Computed values

amorphous Al2O3 with 7.2 OH per nm², bis(ethylcyclopentadienyl)ruthenium adsorbed on a full inhibitor layer of acetylacetone (enol) (bound by Hacac + OH* → C5H7O2* + H2O; 3.6 per nm²), less one molecule per cell,, 1.11 nm² cell by ωB97M-V//r2SCAN+rVV10 (remark: not checked against measurements; one patch of a glass that a learned potential made; the slab has a lower form) → energy change on adsorption of the intact molecule (negative if bound) -0.87 eV